Computed values

At the PBEsol level, Na2TaNbO6 in Amm2 shows a formation energy from the elements of -2.46 eV per atom.
At the r2SCAN level, Ta2Nb3C5 in C2/m shows a ρ of 10.39 g/cm³, an avg. NN distance r_NN of 2.224 angstrom, a lattice parameter along the a axis of 10.50 angstrom, a unit-cell edge length b of 3.162 angstrom, a lattice parameter c of 7.753 angstrom and a lattice angle β of the conventional cell of 119.5 deg.
At the PBEsol level, monoclinic RuCo3Ge2Si2 in Cm (under biaxial strain of -2% in the (001) plane) shows a DOS within ~0.2 eV of E_F of 0.561 states/eV per atom, an E_strain of 10.37 meV atom⁻¹ and a mean in-plane stress σ_∥ (positive = tensile) of -6.641 GPa.
According to PBE+SOC, PbMoO3 in Pm-3m (at 20 GPa) has a DOS within ~0.2 eV of E_F of 0.400 states/eV per atom.
According to PBE, cubic Sr3PbF8 in Pm-3m has a volume per atom of 17.1 A^3/atom.
According to r2SCAN, a freestanding sheet of gallium(II) selenide (remark: without LO-TO splitting) has a highest Γ-point phonon frequency of 315 cm^-1.
According to PBE, monoclinic GaAlO3 in Cm (uniaxial [010] strain of +1%) has a lattice parameter along the a axis of 12.16 angstrom, a unit-cell edge length b of 3.042 angstrom, a lattice parameter c of 5.774 angstrom, a ρ of 4.634 g/cm³, an avg. NN distance r_NN of 1.844 angstrom and a shortest O–X distance (X in the first shell) of 1.790 angstrom.
At the PBEsol level, α-tungsten(VI) oxide in P4/nmm (uniaxial [110] strain of +1%) (remark: without LO-TO splitting) shows a highest Γ-point phonon frequency of 1016 cm^-1.
According to LDA, orthorhombic Zr4CN3 in Cmmm (under biaxial strain of +1.5% in the (001) plane) has a calculated VBM–CBM gap of 0.00 eV.
According to PBEsol, trigonal HgZn2SeTe2 in P3m1 has a shear modulus (VRH average) of 20.01 GPa, a Young's modulus (Voigt–Reuss–Hill average) of 53.02 GPa, an elastic stiffness constant C11 of 81.61 GPa, an elastic stiffness constant C12 of 36.73 GPa, an elastic stiffness constant C13 of 32.16 GPa and an elastic stiffness constant C33 of 89.41 GPa.
At the PBEsol level, body-centered cubic palladium shows a DOS within ~0.2 eV of E_F of 1.251 states/eV per atom and a ⟨v_F⟩ of 4.899 10⁵ m/s.
At the WC level, orthorhombic HfTiN2Cl2 in Pmm2 (remark: doubtful) shows a reciprocal of the direction-averaged inverse hole effective mass of 0.407 mₑ.
According to optB88-vdW, α-lead monoxide in P4/nmm has a formation energy from the elements of -1.26 eV per atom. Measurements on PbO (P4/nmm) find a formation enthalpy of -219.2 kJ/mol (litharge, tetragonal, B10 type, 298 K).
According to PET-OMat-S (machine-learned potential), tetragonal Nb2Cr2CN in P4mm (uniaxial [100] strain of -4.5%) has an E_strain of 24.20 meV atom⁻¹ and a uniaxial tensile stress (negative in compression) of -15.36 GPa.
At the rSCAN level, InGaNSb in Pmm2 shows a calculated VBM–CBM gap of 0.00 eV.
According to PBE, monoclinic ZrTiGeSi3 in C2 has an average distance from the Zr site to its 10 nearest neighbors of 2.796 angstrom.
According to PBEsol, monoclinic Al2TaNbO8 in Cm (uniaxial [100] strain of +2%) has a lattice parameter along the a axis of 16.29 angstrom, a unit-cell edge length b of 3.584 angstrom, a lattice parameter c of 4.920 angstrom, a ρ of 5.268 g/cm³, an avg. NN distance r_NN of 1.845 angstrom and a shortest O–X distance (X in the first shell) of 1.777 angstrom.
According to PBE, Ti2PtNiSi4 in Pm (+1.6% biaxial strain in the (001) plane) has a volume per atom of 15.2 A^3/atom.
At the PBEsol level, rocksalt titanium mononitride shows an incompressibility of 303 GPa. Experiment gives it a bulk modulus of 318 GPa (rock-salt).
At the HSE06@PBE level, tetragonal Pb3S2Se in I4/mmm (uniaxial [001] strain of +1.5%, laterally clamped) shows a calculated smallest direct gap of 0.769 eV.
At the r2SCAN level, rhombohedral VNbCN in R3m (under biaxial strain of -0.8% in the (0001) plane) shows a lattice parameter along the a axis of 3.028 angstrom, a lattice parameter c of 14.96 angstrom, a ρ of 7.123 g/cm³, an avg. NN distance r_NN of 2.104 angstrom, a shortest V–X distance (X in the first shell) of 2.023 angstrom and a largest V–ligand distance in the first coordination shell of 2.203 angstrom.
At the PBEsol level, trigonal Sn5Ge3Si4 in P3m1 shows a lattice parameter along the a axis of 4.174 angstrom, a lattice parameter c of 21.00 angstrom, a ρ of 4.840 g/cm³, an avg. NN distance r_NN of 2.516 angstrom, a shortest Ge–X distance (X in the first shell) of 2.430 angstrom and a largest Ge–ligand distance in the first coordination shell of 2.656 angstrom.
According to MACE-MPA-0 (machine-learned potential), orthorhombic FePI in Pmn2_1 (uniaxial [010] strain of -2%) (remark: doubtful: it relaxed to a cell whose proportions differ from the given one's by over 8%; without LO-TO splitting) has a highest Γ-point phonon frequency of 247 cm^-1.
At the PBE level, monoclinic ordered Hf0.5Zr0.5O2 in P2_1/m (under biaxial strain of +1.2% in the (010) plane) shows a largest Hf–ligand distance in the first coordination shell of 2.089 angstrom and a strain perpendicular to the (010) plane of -0.934 %.